Simulation summary

SnPb3I8 in P-3m1
functional: PBE+D3(BJ)
G_VRH: 7.03 GPa
Young's modulus E in the Hill approximation: 18.03 GPa
single-crystal elastic constant C11: 27.50 GPa
single-crystal elastic constant C12: 8.54 GPa
single-crystal elastic constant C13: 9.05 GPa
single-crystal elastic constant C33: 18.43 GPa

B2 CoAl in Pm-3m, (110) surface, 8.0 Å film
functional: revPBE
electronic density of states near the Fermi level (within about 0.2 eV): 0.698 states/eV per atom

ZrSSe in P3m1
functional: PBE+D3(BJ)
a: 3.686 angstrom
c lattice constant: 5.885 angstrom

HfRh3 in Pm-3m, (111) surface, 9.1 Å film
functional: GGA-PBE
mean nearest-neighbour (NN) spacing: 2.699 angstrom
slab thickness d between the centres of the outermost atoms: 6.721 angstrom
shortest nearest-neighbor distance: 2.692 angstrom

Ga3AlN3P in Cm, (010) surface, 8.3 Å film
functional: rev-vdW-DF2
EA: 4.07 eV

hexagonal close-packed Lu(0001) surface, 16.1 Å film
functional: GGA-PBEsol
surface energy per unit area: 1.29 J/m2

ZrSiC2 in P63mc
functional: PET-MAD-S 1.6 (machine-learned potential)
V/N: 13.4 Å³/atom

NiNbO4 in P2/c, (001) surface, 9.9 Å film
functional: HSE06
total magnetic moment per atom: 0.17 Bohr magnetons per atom

gallium phosphide GaP, (110)-oriented surface, 13.5 Å film
functional: HSE06@PBE
IP: 5.74 eV
lab value: ionisation energy = 5.98 eV (single crystal, (110) face, 1x1 surface)

Ge3STe2 in Cm, neutral H interstitial, 24-atom cell, from the pure elements
functional: SCAN
remark: doubtful: it includes the strain energy of another functional's geometry
E_form: 1.04 eV

Cd2Zn4S3Te3 in Cm, I_Te defect (site 2 of 3), 1 in 9
functional: GGA-PBE
substitutional energy: 0.63 eV

Mn-Ga compound MnGa4 in Im-3m, neutral Ga_Mn defect, 30-atom cell, Mn-rich
functional: MACE-MPA-0 (machine-learned potential)
E_form: 3.33 eV